Computed values

HSEsol+SOC predicts that La2Cu3Al4Ge (P-4m2) (on the lattice of La2Au3Al4Ge) has a density of states within about 0.2 eV of the Fermi level of 0.336 states/eV per atom. DFT (r2SCAN) gives Ge₂Ga₂Te₅ (P-3m1) a density of states within about 0.2 eV of the Fermi level of 0.337 states/eV per atom. DFT (r2SCAN) gives Ru₂O₃ (Cmcm) (with the lattice vectors of Fe₂O₃) a density of states within about 0.2 eV of the Fermi level of 0.671 states/eV per atom. WC gives Nb2Pt (I4/mcm) a density of states within about 0.2 eV of the Fermi level of 0.954 states/eV per atom. HSE03 gives Hf₂CSe MAX phase (biaxial ε_∥ = +2.4%, (0001) plane) a density of states within about 0.2 eV of the Fermi level of 0.147 states/eV per atom. DFT (r2SCAN) predicts that CaCuCl6 (R-3) (remark: doubtful: the average over energy may be far from the value at the Fermi level itself, and can even change the other way) has a density of states within about 0.2 eV of the Fermi level of 0.896 states/eV per atom. hybrid DFT (HSE06) predicts that NbSnPtS₆ (P3m1) (at 1 gigapascals) has a density of states within about 0.2 eV of the Fermi level of 0.183 states/eV per atom. DFT (r2SCAN) gives Si (Pm-3n) (remark: doubtful: the k-mesh, or the interpolation on it, may be too coarse) a density of states within about 0.2 eV of the Fermi level of 0.453 states/eV per atom. r2SCAN+rVV10 gives V₃Ga (P6₃/mmc) (with the lattice vectors of V₃Sn) a density of states within about 0.2 eV of the Fermi level of 0.899 states/eV per atom, a spin polarisation near the Fermi level of -12.68 % and a largest spin moment on one atom of 0.660 μB. DFT (PBEsol) gives VMoFe (P4/nmm) a density of states within about 0.2 eV of the Fermi level of 0.650 states/eV per atom, a spin polarisation near the Fermi level of -2.56 %, a largest spin moment on one atom of 1.948 μB, a magnetocrystalline anisotropy (positive for an easy axis) of -0.045 meV/atom, a magnetocrystalline anisotropy per volume (positive for an easy axis) of -0.557 MJ/m³ and an orbital moment of the most magnetic element of 0.042 μB. rev-vdW-DF2 predicts that Ru₃Te₄ (R-3m) (with the lattice vectors of Pt₃Te₄) has a density of states within about 0.2 eV of the Fermi level of 0.880 states/eV per atom. OFR2 predicts that HfZr₂Ag (P4/mmm) (biaxial ε_∥ = -2%, (110) plane) has a density of states within about 0.2 eV of the Fermi level of 0.799 states/eV per atom, a mean Fermi velocity of 2.930 10⁵ m/s, an energy relative to the unstrained cell of 8.083 meV/atom and a mean in-plane stress, positive in tension of -3.143 GPa.